Calculations on LiCu2TaSeS3 in Ima2 with r2SCAN meta-GGA yield a relative energy vs. Cm ordering of 1.619 meV atom⁻¹.
Calculations on B4Ta3W in Pm with MACE-MPA-0 (machine-learned potential) yield a relative energy vs. Cm ordering of -0.366 meV atom⁻¹.
With MACE-MPA-0 (machine-learned potential), we obtain for Co3FePd in P-1 (P-1 configuration, 75% heteroatomic pairs) a relative energy vs. Cm ordering of -11.02 meV atom⁻¹.
With HSE06+D3, we obtain for AlIn3Se4 in P1 (P1 configuration, 50% heteroatomic pairs) a relative energy vs. Cm ordering of -9.129 meV atom⁻¹.
Calculations on La4Pd3Rh in P-1 (P1 order with 50% unlike pairs) with r2SCAN+SOC (remark: doubtful: it includes the strain energy of another functional's geometry) yield a relative energy vs. Cm ordering of -3.314 meV atom⁻¹.
Calculations on Nb4Ni9Ti2 in P-1 with HSE06 hybrid DFT (remark: doubtful: it includes the strain energy of another functional's geometry) yield a relative energy vs. Cm ordering of -0.218 meV atom⁻¹.
With HSE06 hybrid DFT, we obtain for CaO4Zn3 in P1 (P1 configuration, 42% heteroatomic pairs) (remark: doubtful: it includes the strain energy of another functional's geometry) a relative energy vs. Cm ordering of 0.215 meV atom⁻¹.
With r2SCAN+D3(BJ)-ATM+SOC, we obtain for GaAlBSb3 in Cm (P1 order with 57% unlike pairs) (remark: doubtful: it includes the strain energy of another functional's geometry) a relative energy vs. Cm ordering of 25.26 meV atom⁻¹.
Calculations on BiS4Sb in P1 (P1 configuration, 60% heteroatomic pairs) with PET-OMAD-S+D3(BJ) (machine-learned potential) yield a relative energy vs. Cm ordering of 1.577 meV atom⁻¹.
Calculations on HgMgSe2 in Pm with PET-OMAD-S (machine-learned potential) yield a relative energy vs. Cm ordering of 0.835 meV atom⁻¹.
Calculations on BeSe2Zn in Cc with DFT (PBEsol) (remark: doubtful: it relaxed to a cell whose proportions differ from the given one's by over 8%) yield a relative energy vs. Cm ordering of -0.023 meV atom⁻¹.
With WC, we obtain for Ag2BaS3SeSi in Cmm2 (remark: doubtful: it includes the strain energy of another functional's geometry) a relative energy vs. Cm ordering of 1.640 meV atom⁻¹.